{"formula": "RuNi3Ca2As4", "sg": "P-4m2", "xc": "r2SCAN meta-GGA", "Js [T]": 0.047, "spin polarization at the Fermi level [%]": 5}
{"formula": "Y10Bi3Sb3", "sg": "P-62m", "xc": "r²SCAN+rVV10", "Js [T]": 0.067, "spin polarization at the Fermi level [%]": -14}
{"formula": "TiRhIrIn", "sg": "F-43m", "xc": "r2SCAN meta-GGA", "Js [T]": 0.15, "spin polarization at the Fermi level [%]": 21}
{"formula": "CdAg2Cs2", "sg": "R-3m", "xc": "r²SCAN+rVV10", "Js [T]": 0.015, "spin polarization at the Fermi level [%]": 4}
{"formula": "La4Ge2Te", "sg": "I-42d", "xc": "r2SCAN meta-GGA", "Js [T]": 0.087, "spin polarization at the Fermi level [%]": 18}
{"formula": "Al2GaSc9", "sg": "P4/mmm", "xc": "r2SCAN meta-GGA", "Js [T]": 0.24, "spin polarization at the Fermi level [%]": 61}
{"formula": "Ni3Mn2SbP6O24", "sg": "P1", "xc": "r²SCAN+U", "Js [T]": 0.35, "spin polarization at the Fermi level [%]": 99}
{"formula": "AgAl2O7B2", "sg": "C2", "xc": "r2SCAN meta-GGA", "Js [T]": 0.076}